Computed values

We ran optB88-vdW//rev-vdW-DF2 on the reaction Ru(EtCp)* + O* → Ru(cyclo[C(CH2CH3)CCHCHCH])* + OH* on Ru(10-15) (remark: this method puts whole depositions too far uphill) and found that its reaction energy (each species adsorbed separately) is 0.56 eV.
We ran transition-state theory with Eckart tunneling on ωB97M-V//ωB97X-D3(BJ) on the gas-phase reaction Hf(CH3O)(MeCp)2(CH3) + B(OH)(OSiH3)2 → Hf(OB(OSiH3)2)(MeCp)2(CH3) + CH3OH (second reactant: a molecular model of boron's hydroxyl; surface modeled: silica) (remark: not checked against measurements; overstated, as the saddle lies below the reactants) and found that its log10 of the rate constant in cm³ molecule⁻¹ s⁻¹ (100 °C, high-pressure limit) is -16.7, its log10 of the rate constant in cm³ molecule⁻¹ s⁻¹ (200 °C, high-pressure limit) is -16.9, its log10 of the rate constant in cm³ molecule⁻¹ s⁻¹ (300 °C, high-pressure limit) is -17.0 and its log10 of the rate constant in cm³ molecule⁻¹ s⁻¹ (400 °C, high-pressure limit) is -17.1.
We ran PBEsol + Boltzmann transport with a constant mean free path on LaRu3B2 in P6/mmm, hexagonal (r2SCAN structure) (remark: not checked against measurements) and found that its transverse orbital magnetoresistance Δρ/ρ (averaged over three axes, with field times mean free path at 100 T nm) is 1.7 %, its transverse orbital magnetoresistance Δρ/ρ (averaged over three axes, with field times mean free path at 1000 T nm) is 40 %, its longitudinal orbital magnetoresistance Δρ/ρ (averaged over three axes, with field times mean free path at 100 T nm) is 0.68 % and its longitudinal orbital magnetoresistance Δρ/ρ (averaged over three axes, with field times mean free path at 1000 T nm) is 12 %.
We ran r2SCAN+rVV10 on tetrakis(tert-butoxo)hafnium adsorbed on a full inhibitor layer of acetic acid (bound by AcOH + NH2* → C2H3O2* + NH3; 4.3 per nm²) on a-Si3N4 with 4.3 NH2/nm² and 4.3 NH/nm² (1.16 nm² cell) (remark: not checked against measurements; crowded by its periodic images; one patch of a glass that a learned potential made; the slab has a lower form) and found that its molecular adsorption energy (negative if bound) is -0.97 eV.
When one triplet O2 molecule in SiO2 (amorphous, Si:OH = 6:1, model formula Si36O75H6) (at one cell's lowest site, centred 2.93 Å from the nearest atom of the undisturbed glass, closest contact O to H 2.77 Å) is calculated with rev-vdW-DF2 on r2SCAN+rVV10 geometries (remark: not checked against measurements; the glass is a bond-switching model; the search can miss sites where the gas takes an electron or reacts), the solution energy (from the free gas, negative if bound) is -0.19 eV.
We ran ωB97M-V//ωB97X-D3(BJ) on NSi2H6 elimination from gaseous GaCl2(NSi2H6)⁺ yielding GaCl2⁺ (remark: not checked against measurements) and found that its dissociation energy at 0 K is 2.62 eV.
When the elementary step CH2C(O)CHC* + O* → CHC(O)CHC* + OH* on Mo(110) is calculated with harmonic transition-state theory on r2SCAN+rVV10//rev-vdW-DF2 (remark: the same calculation in rev-vdW-DF2 missed its lab check on barriers), the log10 of the forward rate constant in s⁻¹ (200 °C, per site at unit coverages) is -3.4, the log10 of the forward rate constant in s⁻¹ (300 °C, per site at unit coverages) is -0.5, the log10 of the forward rate constant in s⁻¹ (400 °C, per site at unit coverages) is 1.5 and the log10 of the backward rate constant in s⁻¹ (300 °C, per site at unit coverages) is 9.4.
We ran r2SCAN+rVV10 on Ti_4 on single-layer MoS2 (lowest flat-lying form) and found that its shortest Ti-Ti distance within the cluster is 2.73 Å, its shortest distance to a surface S atom is 2.25 Å, its net Bader charge on the cluster is 3.71 e, its net Hirshfeld spin moment on the cluster is 2.9 μB and its adhesion energy against the free cluster frozen in this shape (positive if bound) is 8.71 eV.
We ran HISS on N occupying the oxygen site in amorphous 3:1:2 In-Ga-Zn oxide (remark: a learned potential made the glass; not checked against measurements, and a related check on crystals missed; the sites that gave a value needn't be typical) and found that its standard deviation over sites of the reaction energy of filling the O vacancy (from ½N2, charge 0 when empty and -1 when filled, Fermi level at the conduction band minimum) is 0.41 eV and its standard deviation over sites of the reaction energy of filling the O vacancy (from ½N2, charge +2 when empty and -1 when filled, Fermi level at the conduction band minimum) is 1.11 eV.
When vacancy-trapped oxygen in W in Im-3m, cubic (vacancies in equilibrium, under 1 bar of O2, if no compound forms) is calculated with RPBE on rescaled r2SCAN geometries (remark: not checked against measurements), the log10 of the solubility in O atoms per host atom (100 °C) is -22.6, the log10 of the solubility in O atoms per host atom (400 °C) is -14.2 and the log10 of the solubility in O atoms per host atom (800 °C) is -10.2.
We ran scalar-relativistic ωB97M-V on a pair of neutral Sc and La atoms in vacuum (lowest electronic state found, relative to the separate atoms) (remark: not checked against measurements) and found that its interaction energy (1.3 Å apart) is 50.54 eV, its interaction energy (1.4 Å apart) is 33.88 eV, its interaction energy (1.5 Å apart) is 22.66 eV, its interaction energy (1.6 Å apart) is 14.95 eV, its interaction energy (1.8 Å apart) is 5.515 eV and its interaction energy (2 Å apart) is 1.101 eV.
When TiO2 in the rutile structure ((110) film strained 25% of the way to the lattice of IrO2, space group Cmm2, the ideal rutile cell's axes a ≤ b) is calculated with DFT-PBEsol (remark: not checked against measurements), the lattice constant a is 4.567 Å, the lattice constant b is 4.567 Å, the lattice constant c is 2.993 Å, the volume per formula unit is 31.21 Å³ and the largest deviation of a cell angle from 90° is 0.1 degrees.
We ran B2GP-PLYP-D3(BJ)//ωB97X-D3(BJ) on the gas-phase dissociative ionization e⁻ + LaMe2 → LaMe⁺ + CH3 + 2 e⁻ (remark: not checked against measurements) and found that its thermochemical threshold energy at 0 K is 7.95 eV.
We ran DFT-r2SCAN on a Zn atom (bonded to 4 O; 2.88 Å from the defect) at interstitial H (charge -1; as H on metal; nearest metals Ga at 1.6 Å, Ga at 2.5 Å, Zn at 2.8 Å, Zn at 2.9 Å and Zn at 3.4 Å) in amorphous In-Ga-Zn oxide (In:Ga:Zn = 1:3:2) (remark: such values missed their lab check; a learned potential made the glass; usually not the lowest form at this charge; includes a lasting rearrangement of the glass) and found that its quadrupole coupling C_Q of ⁶⁷Zn is 27.4 MHz and its field-gradient asymmetry η is 0.31.
We ran r2SCAN on HSE06 geometries on P on O's site in β-Ga2O3 in C2/m (charge 0, spin 1/2, on the O site with 3 Ga at a mean 1.91 Å, about Cs symmetry, nucleus: O with 3 Ga at 1.84 to 1.96 Å, 3.16 Å from the atom with the most spin, mean of 2 alike) (remark: this charge is never the stable one) and found that its quadrupole coupling eQVzz/h of ¹⁷O is 6.55 MHz and its net spin on the atom (in its Voronoi cell) is 0.029 electrons.
When an H atom (of a hydroxyl; nearest O at 0.990 and 1.74 Å; its O has Zn at 2.03 Å (which has 5 O), In at 2.10 Å (5 O), Zn at 2.32 Å (6 O)) at an O vacancy holding two H (charge +2; as one H on metal and a hydroxyl; the missing O was bonded to 3 In and 1 Ga; nearest metals Ga at 1.8 Å, In at 2.3 Å, In at 2.5 Å, In at 2.5 Å and Ga at 3.6 Å) in amorphous In-Ga-Zn-O (In:Ga:Zn = 2:1:2) is calculated with DFT-r2SCAN (remark: such values missed their lab check, which had only other elements; a learned potential made the glass), the quadrupole coupling C_Q of ²H is 0.215 MHz and the field-gradient asymmetry η is 0.05.
We ran ωB97M-V//ωB97X-D3(BJ) on the gas-phase dissociative electron attachment e⁻ + GeMe2Br → GeMeBr⁻ + CH3 (remark: not checked against measurements) and found that its thermochemical threshold energy at 0 K is 0.59 eV.
When a Zn atom (bonded to 4 O; 3.66 Å from the defect) at interstitial H (charge +1; as a hydroxyl; nearest metals In at 2.3 Å, In at 2.5 Å, In at 2.6 Å, Ga at 2.6 Å and In at 3.2 Å) in amorphous In-Ga-Zn-O (In:Ga:Zn = 5:1:3) is calculated with HSE06 on r2SCAN geometries (remark: such values missed their lab check; a learned potential made the glass), the quadrupole coupling C_Q of ⁶⁷Zn is -25.5 MHz.
We ran r2SCAN+rVV10 on one Ru atom on free-standing pristine graphene, at 2% biaxial tension (remark: not checked against measurements; the saddle is unconfirmed; assumes that the spin changes freely) and found that its barrier to pass through the sheet from where it lands is 7.46 eV.
We ran rev-vdW-DF2 on cyclo[C(CH)CHCHCHCH] adsorbed on Rh(211) (remark: this method missed its lab check) and found that its formation energy (against CH4(g) and H2(g)) is 5.00 eV.
We ran r2SCAN+rVV10//rev-vdW-DF2 on AlH2(acac) adsorbed on Al-terminated θ-CuAl2(001) (acac: acetylacetonate) (remark: the same calculation in rev-vdW-DF2 missed its lab check on binding energies; the surface itself rearranges) and found that its harmonic free energy of adsorption at 10 Pa (200 °C) is -0.97 eV, its harmonic free energy of adsorption at 10 Pa (300 °C) is -0.65 eV and its harmonic free energy of adsorption at 10 Pa (400 °C) is -0.33 eV.
We ran RPBE//rev-vdW-DF2 on the reaction Al(Me-amd)(CH3)* → Al(CH3)* + Me-amd* on Ni(111) (Me-amd: N,N'-dimethylacetamidinate) and found that its activation barrier from the adsorbed reactant is 0.32 eV.
When the gas-phase DEA pathway from SnH3(NCO) to the fragment anion NCO⁻ and its neutral counterpart SnH3 is calculated with PBE0-D3(BJ)//ωB97X-D3(BJ) (remark: not checked against measurements), the thermochemical threshold energy at 0 K is 0.42 eV.
We ran DFT-r2SCAN on an O atom (bonded to 3 In at 2.05 to 2.09 Å) (the lower in coupling of 2 such) in In2O3 in the amorphous phase (defect-free, quenched sample 2) (remark: such values missed their lab check; a learned potential made the glass) and found that its quadrupole coupling C_Q of ¹⁷O is 5.28 MHz and its field-gradient asymmetry η is 0.54.
We ran r2SCAN+rVV10 on rescaled rev-vdW-DF2 geometries on substitutional C at a top-layer Si site of Ni/Si-terminated NiSi(111) (axes b < a < c, C relaxes off the site) (remark: the same calculation in rev-vdW-DF2 missed its lab check on pure metals) and found that its substitution energy (C taken from gaseous CH4 minus 2 H2, Si returned to solid Si) is 3.58 eV and its segregation energy (from the like site 4.9 Å deep, negative if this site is favored) is -0.93 eV.
When the β-Sn symmetric tilt GB (rotation axis [1-10], GB plane (221)) is calculated with DFT-r2SCAN (remark: not checked against measurements), the work of cleaving the perfect crystal on the boundary's planes is 1.09 J/m².
We ran DFT-PBEsol on polar orthorhombic HfO2 (space group 29) with cation-site Al at 6.25% and compensating O vacancies on 1.56% of the O sublattice ((001) film at 0% biaxial strain, one quasi-random Hf30Al2O63 cell, single domain, axis 1 the long one and 3 along the polarization as counted from fluorite) (remark: not checked against measurements) and found that its elastic constant C11 is 328 GPa, its elastic constant C22 is 379 GPa, its elastic constant C33 is 389 GPa, its elastic constant C23 is 129 GPa, its elastic constant C13 is 98 GPa and its elastic constant C12 is 127 GPa.
We ran PBE0-D3(BJ)//ωB97X-D3(BJ) on the reaction ZrOI2(g) + e⁻ → ZrOI(g) + I⁻(g) (remark: not checked against measurements) and found that its thermochemical threshold energy at 0 K is 0.65 eV.
When the gas-phase reaction V(NCO)4 → V(NCO)3 + NCO is calculated with ωB97M(2)//PBE0-D3(BJ) (remark: not checked against measurements), the bond dissociation enthalpy at 298 K is 336.3 kJ/mol.
We ran DFT (LDA) on layered hexagonal (held flat) Al0.75Sc0.25N with Y on 2.08% of the cation sites (stress-free, one quasi-random Al35Sc12YN48 cell) (remark: not checked against measurements) and found that its lattice constant a is 3.391 Å and its lattice constant c is 4.218 Å.
We ran harmonic transition-state theory on RPBE//rev-vdW-DF2 on Mo(NH2)F2_ads → MoF2_ads + NH2_ads on Mo2N(001) (β phase, Mo/N surface termination) and found that its log10 of the forward rate constant in s⁻¹ (200 °C) is 3.5, its log10 of the forward rate constant in s⁻¹ (300 °C) is 5.1, its log10 of the forward rate constant in s⁻¹ (400 °C) is 6.3 and its log10 of the backward rate constant in s⁻¹ (300 °C, per site at unit coverages) is 9.0.
We ran vdW-DF2 on SiHMe3 adsorbed on bare TiN(111), ending in Ti (coverage 1.08 per nm², intact) (remark: the same calculation in r2SCAN+rVV10 missed its lab check; at best metastable, as a reacted form is lower in r2SCAN+rVV10) and found that its adsorption energy (negative if bound) is -0.54 eV.